Formula  Space group  Functional  Result
CaAl$_2$O(BO$_3$)$_2$  R32, No. 155  r²SCAN+SOC  magnitude of the valence-band spin splitting 16 meV; conduction-band spin splitting 0.00 meV
CuInP2Se6  P-31c  r²SCAN+SOC  magnitude of the valence-band spin splitting 0.00 meV; VB spin-splitting coefficient α 0.00 eV Å; conduction-band spin splitting 0.00 meV; spin-splitting strength α in the conduction band 0.00 eV Å
K(H$_2$SO$_4$)(HSO$_4$)  P2$_1$/c, No. 14  r²SCAN+SOC  magnitude of the valence-band spin splitting 0.00 meV; VB spin-splitting coefficient α 0.00 eV Å; conduction-band spin splitting 0.00 meV; spin-splitting strength α in the conduction band 0.00 eV Å
Ti(PO4)F  C2/c  r²SCAN+SOC  magnitude of the valence-band spin splitting 0.00 meV; VB spin-splitting coefficient α 0.00 eV Å; conduction-band spin splitting 0.00 meV; spin-splitting strength α in the conduction band 0.00 eV Å
C$_{18}$H$_{17}$FO$_2$S  P$\bar{1}$, No. 2  r²SCAN+SOC  magnitude of the valence-band spin splitting 0.00 meV; VB spin-splitting coefficient α 0.00 eV Å; conduction-band spin splitting 0.00 meV; spin-splitting strength α in the conduction band 0.00 eV Å
Cd$_3$BeO$_4$  Pmn2$_1$, No. 31  r²SCAN+SOC  magnitude of the valence-band spin splitting 0.00 meV; conduction-band spin splitting 0.00 meV
K$_3$YSb$_2$O$_6$  P$\bar{3}$m1, No. 164  r²SCAN+SOC  magnitude of the valence-band spin splitting 0.00 meV; VB spin-splitting coefficient α 0.00 eV Å; conduction-band spin splitting 0.00 meV; spin-splitting strength α in the conduction band 0.00 eV Å
BaPdP  P2$_1$/c, No. 14  r²SCAN+SOC  magnitude of the valence-band spin splitting 0.00 meV; VB spin-splitting coefficient α 0.00 eV Å; conduction-band spin splitting 0.00 meV; spin-splitting strength α in the conduction band 0.00 eV Å
Cs2YP2S7  C2  r²SCAN+SOC  magnitude of the valence-band spin splitting 6 meV; conduction-band spin splitting 3 meV
SrPdTeO$_6$  P312, No. 149  r²SCAN+SOC  magnitude of the valence-band spin splitting 94 meV; conduction-band spin splitting 10 meV
PdCl3  C2/c  r²SCAN+SOC  magnitude of the valence-band spin splitting 0.00 meV; VB spin-splitting coefficient α 0.00 eV Å; conduction-band spin splitting 0.00 meV; spin-splitting strength α in the conduction band 0.00 eV Å
C$_{18}$H$_{14}$Cl$_2$N$_2$Zn  P$\bar{1}$, No. 2  r²SCAN+SOC  magnitude of the valence-band spin splitting 0.00 meV; VB spin-splitting coefficient α 0.00 eV Å; conduction-band spin splitting 0.00 meV; spin-splitting strength α in the conduction band 0.00 eV Å
Ga$_2$SnBr$_6$  R3, No. 146  r²SCAN+SOC  magnitude of the valence-band spin splitting 0.00 meV; conduction-band spin splitting 170 meV
KSbTeSe  P3m1  r²SCAN+SOC  magnitude of the valence-band spin splitting 90 meV; conduction-band spin splitting 16 meV; spin-splitting strength α in the conduction band 0.62 eV Å
RbHC$_4$O$_4$Cl$_6$  C2/c, No. 15  r²SCAN+SOC  magnitude of the valence-band spin splitting 0.00 meV; VB spin-splitting coefficient α 0.00 eV Å; conduction-band spin splitting 0.00 meV; spin-splitting strength α in the conduction band 0.00 eV Å
SrAu2F8  I422  r²SCAN+SOC  magnitude of the valence-band spin splitting 2 meV; conduction-band spin splitting 0.00 meV
Ba2Se3S  P1  r²SCAN+SOC  magnitude of the valence-band spin splitting 1 meV; conduction-band spin splitting 2 meV
aluminum oxychloride (AlOCl)  Pca2$_1$, No. 29  r²SCAN+SOC  magnitude of the valence-band spin splitting 0.00 meV; conduction-band spin splitting 0.00 meV
tetragonal BeHgTe2  P-4m2  r²SCAN+SOC  magnitude of the valence-band spin splitting 0.00 meV; VB spin-splitting coefficient α 0.12 eV Å; conduction-band spin splitting 6 meV; spin-splitting strength α in the conduction band 0.26 eV Å
Ca$_5$BC$_4$Cl$_3$  Cmcm, No. 63  r²SCAN+SOC  magnitude of the valence-band spin splitting 0.00 meV; VB spin-splitting coefficient α 0.00 eV Å; conduction-band spin splitting 0.00 meV; spin-splitting strength α in the conduction band 0.00 eV Å
MgPtCl6  C2/m  r²SCAN+SOC  magnitude of the valence-band spin splitting 0.00 meV; VB spin-splitting coefficient α 0.00 eV Å; conduction-band spin splitting 0.00 meV; spin-splitting strength α in the conduction band 0.00 eV Å
LiInAs  P$\bar{3}$m1, No. 164  r²SCAN+SOC  magnitude of the valence-band spin splitting 0.00 meV; VB spin-splitting coefficient α 0.00 eV Å; conduction-band spin splitting 0.00 meV; spin-splitting strength α in the conduction band 0.00 eV Å
Y3TaO7  C2221  r²SCAN+SOC  magnitude of the valence-band spin splitting 0.00 meV; conduction-band spin splitting 8 meV; spin-splitting strength α in the conduction band 0.21 eV Å
C$_3$H$_5$F$_5$O$_2$S  P2$_1$/c, No. 14  r²SCAN+SOC  magnitude of the valence-band spin splitting 0.00 meV; VB spin-splitting coefficient α 0.00 eV Å; conduction-band spin splitting 0.00 meV; spin-splitting strength α in the conduction band 0.00 eV Å
Mg$_2$TeSe  R$\bar{3}$m, No. 166  r²SCAN+SOC  magnitude of the valence-band spin splitting 0.00 meV; VB spin-splitting coefficient α 0.00 eV Å; conduction-band spin splitting 0.00 meV; spin-splitting strength α in the conduction band 0.00 eV Å
RbMg$_4$BiSb$_2$  P4/mmm, No. 123  r²SCAN+SOC  magnitude of the valence-band spin splitting 0.00 meV; VB spin-splitting coefficient α 0.00 eV Å; conduction-band spin splitting 0.00 meV; spin-splitting strength α in the conduction band 0.00 eV Å
Ba2ZnMoO6  Fm-3m  r²SCAN+SOC  magnitude of the valence-band spin splitting 0.00 meV; VB spin-splitting coefficient α 0.00 eV Å; conduction-band spin splitting 0.00 meV; spin-splitting strength α in the conduction band 0.00 eV Å
lead titanate (PbTiO$_3$)  R$\bar{3}$c, No. 167  r²SCAN+SOC  magnitude of the valence-band spin splitting 0.00 meV; VB spin-splitting coefficient α 0.00 eV Å; conduction-band spin splitting 0.00 meV; spin-splitting strength α in the conduction band 0.00 eV Å
Cs2Ba3Cu2Sb2S10  C2/m  r²SCAN+SOC  magnitude of the valence-band spin splitting 0.00 meV; VB spin-splitting coefficient α 0.00 eV Å; conduction-band spin splitting 0.00 meV; spin-splitting strength α in the conduction band 0.00 eV Å
Ba$_2$NBr  R$\bar{3}$m, No. 166  r²SCAN+SOC  magnitude of the valence-band spin splitting 0.00 meV; VB spin-splitting coefficient α 0.00 eV Å; conduction-band spin splitting 0.00 meV; spin-splitting strength α in the conduction band 0.00 eV Å
Li2AgAsO4  I-42m  r²SCAN+SOC  magnitude of the valence-band spin splitting 65 meV; conduction-band spin splitting 0.00 meV
Cs$_3$SbSe$_4$  Pnma, No. 62  r²SCAN+SOC  magnitude of the valence-band spin splitting 0.00 meV; VB spin-splitting coefficient α 0.00 eV Å; conduction-band spin splitting 0.00 meV; spin-splitting strength α in the conduction band 0.00 eV Å